We ran r²SCAN on tetragonal PrFeSi3(110) (I4mm, No. 107) and found that its surface energy is 1.28 J/m2.
We ran r²SCAN on cubic cadmium pyroantimonate (Fd-3m, No. 227) and found that its average volume per atom is 12.4 Å³ per atom.
We ran r²SCAN on a solid solution of 15 mol% AlP in InP, Mg-doped at a level of 10^18.3 cm⁻³, grown under hydrogen (10^−1 bar, 720 °C, anion share 0.9) and thermally annealed at 550 °C and found that its log10 p (cm^-3) is 18.18, its acceptor level measured from the valence-band edge is 0.0417 eV and its supersaturation in energy terms is 0.138 eV.
When a zb-BN layer (thickness d = 20 µm, doping N = 2.5 × 10¹⁵ cm⁻³) is calculated with PBE bands corrected to HSE06 with PBE electron-phonon scattering, in an energy-diffusion equation, the electric field at αn = 10⁴ cm⁻¹ is 7.37 MV/cm.